Calculated properties

In incorporated on the Sc sublattice (site 2 of 2) in Sc2AlN3 (space group Pmmn) (sublattice concentration 1/16) was studied in HISS, where its calculated widest gap near the Fermi level equals 2.221 eV and its calculated gap between filled and empty levels equals 2.221 eV. Within GGA-PBEsol, Zn substituting for Pt in CaPtGe (space group Imm2) (1 in 8) is found to have a density of states within about 0.4 eV of the Fermi level of 0.318 states/eV per atom. Be incorporated on the In sublattice (site 2 of 2) in bixbyite In2O3 (space group Ia-3) (sublattice concentration 1/16) was studied in r2SCAN+D3(BJ)-ATM (remark: doubtful: it includes the strain energy of another functional's geometry), where its substitution energy equals 1.84 eV. Within r²SCAN, a neutral Ti-on-Cu antisite defect (9-fold site) in Ti3Cu4Si2 (space group P-62m) (vs. pure elements, 27 atoms/cell) is found to have a formation energy of 1.67 eV. A neutral Te-on-As antisite in Sc3As2Te (space group I4/mmm) (30-atom cell) was studied in r²SCAN, where its density of states within about 0.4 eV of the Fermi level equals 0.382 states/eV per atom. Within r²SCAN, the (10-11) Sc4IrCo2 surface (space group R-3m) (film 11.2 angstroms in thickness) is found to have a density of states within about 0.2 eV of the Fermi level of 0.744 states/eV per atom. Within r²SCAN, Sc incorporated on the Ba sublattice (12-fold site) in Ba3SrNb2O9 (space group P-3m1) (sublattice concentration 1/9) (remark: doubtful: the cell's symmetry or starting geometry may have kept it from a lower structure) is found to have a lattice constant a of 5.982 Å, a lattice constant c of 7.297 Å, a mean distance from the doped site to its 12 nearest neighbours of 2.770 Å and a change in volume per atom of -3.800 %. Sn3Ge5Si4 (space group Pm) was studied in GGA-PBEsol, where its formation energy equals 0.08 eV per atom. A (100)-cut slab of HgTlCl (thickness: approx. 9 Å, indexing: ordered cell, substitution: I for outermost Cl) was studied in DFT-LDA, where its ionization energy equals 5.40 eV. Within r²SCAN, the (010) InGa2Al2P5 surface (space group Cm) (film 5.9 angstroms in thickness) is found to have a surface energy of 0.96 J/m². A neutral missing Ir atom (site 2 of 3) in La2Ir4SbAs3 (space group P-4m2) (calculated in a cell of 30 atoms) was studied in GGA-PBEsol, where its density of states within about 0.4 eV of the Fermi level equals 0.507 states/eV per atom. Within HSE, the (100) surface of MnFe2Pt8 (space group C2/m) (13.3 Å film) is found to have a magnetic moment of 1.27 μB per atom. Within MS-PBEl, MgY4Rh5 (space group P4/mmm) is found to have a density of states within about 0.4 eV of the Fermi level of 0.410 states/eV per atom. Within HSE, neutral Li at an interstitial site in Sr2ScSbO6 (space group C2/m) (calculated in a cell of 30 atoms) is found to have a calculated widest gap near the Fermi level of 5.181 eV and a calculated gap between filled and empty levels of 0.000 eV. Mo incorporated on the Sc sublattice (next to 5 As and 1 Te) in Sc4As3Te (space group Cmmm) (sublattice concentration 1/16) was studied in r²SCAN, where its density of states within about 0.4 eV of the Fermi level equals 0.323 states/eV per atom. Within r2SCAN+rVV10, substitutional Sc (12-fold site) in A15 W (sublattice concentration 1/32) is found to have a density of states within about 0.4 eV of the Fermi level of 0.461 states/eV per atom. the (100) NaMg2InSe4 surface (space group I-42m) (film 6.2 angstroms in thickness) was studied in HSE, where its surface energy equals 0.56 J/m². Ga incorporated on the Hg sublattice in Ag2HgGeS2Se2 (space group C2) (sublattice concentration 1/4) was studied in HSE (remark: doubtful), where its net spin moment of the cell equals 0.500 μB and its largest spin moment on one atom equals 0.059 μB. Within GGA-PBEsol, the (001) Ti4MnSe8 surface (space group F-43m) (film 5.2 angstroms in thickness) is found to have a work function of 4.72 eV. Within HSE, a neutral Zn interstitial in Cr4ZnGaS8 (space group I-4m2) (28-atom cell) is found to have a density of states within about 0.4 eV of the Fermi level of 0.123 states/eV per atom, a spin polarisation near the Fermi level of 66.56 %, a net spin moment of the cell of 25.7 μB and a largest spin moment on one atom of 3.430 μB. Within r2SCAN+rVV10, C incorporated on the Ge sublattice (site 1 of 2) in GeSe2 (space group Fdd2) (sublattice concentration 1/12) (remark: doubtful: it includes the strain energy of another functional's geometry) is found to have a substitution energy of 3.31 eV. Within HSE, the (010) surface of RuIrCo3 (space group Imm2) (5.3 Å film) is found to have a calculated band gap of 0.00 eV. La2Bi2O4I3Br (space group I4mm) was studied in HSE06+D3, where its calculated band gap equals 2.70 eV. Hf2MoPd (space group Fm-3m) was studied in WC, where its calculated band gap equals 0.00 eV. Within r²SCAN, a nanosheet of CoTeBr (space group C2/m) (3 monolayers) is found to have an ionization energy of 5.36 eV. the (010) BaPd2SnSb surface (space group P21/m) (film 4.7 angstroms in thickness) was studied in r2SCAN+SOC, where its work function equals 3.62 eV. Within CAM-B3LYP, YRhZn4 (space group F-43m) is found to have a volume of 15.6 Å³ per atom. Sb incorporated on the Se sublattice (site 3 of 4) in HfZr2TaSe8 (space group P2/m) (sublattice concentration 1/16) was studied in r²SCAN (remark: doubtful: it includes the strain energy of another functional's geometry), where its substitution energy equals 1.80 eV. A neutral missing La atom (next to 6 Se) in La3Se2S (space group P-3m1) (vs. pure elements, 24 atoms/cell) was studied in MACE-MPA-0 (machine-learned potential), where its formation energy equals 1.97 eV. Within r²SCAN, Ga5AlN3As3 (space group P31m) is found to have a calculated band gap of 0.00 eV. the (11-20) Mn4AlSnC2 surface (space group P-6m2) (film 7.3 angstroms in thickness) was studied in HISS (remark: not the ground state; doubtful: it includes the strain energy of another functional's geometry), where its surface energy equals 1.16 J/m². the (010) wolframite-type GaTaO4 surface (film 16.7 angstroms in thickness) was studied in r²SCAN, where its surface energy equals 1.51 J/m².